formula, space group, theory, volume [Å3/atom]
Si2MoVN4, P3m1, DFT-HSE06, 10.8
Ga2TeS4, "C2/m, no. 12", vdW-DF2, 27.0
ordered Hg0.5Zn0.5Se, "Cm, no. 8", Stillinger-Weber (force field), 25.3
In6NP5, Pmm2, DFT (LDA), 23.0